Calculated properties

Crystal  System  Functional  Remark  Initial-state O 1s binding-energy shift (relative to its element's mean in the defect-free film) [eV]  Initial-state O 1s binding-energy shift (relative to the same atom without the defect) [eV]
melt-quenched amorphous InGaZnO4 (quench rate 270 K/ps)  O atom (bonded to 1 In, 1 Ga and 1 Zn; 2.41 Å from the defect) at an O vacancy (charge +2; the missing O was bonded to 1 In, 1 Ga and 1 Zn; nearest metals In at 2.6 Å, Zn at 2.7 Å, Zn at 2.8 Å, Ga at 2.9 Å and In at 3.1 Å)  r2SCAN  not checked against measurements; a learned potential made the glass; includes a lasting rearrangement of the glass; without the cell's charged background, about 0.2 eV higher per unit of positive charge; with the core hole its sign may differ  -0.11  0.34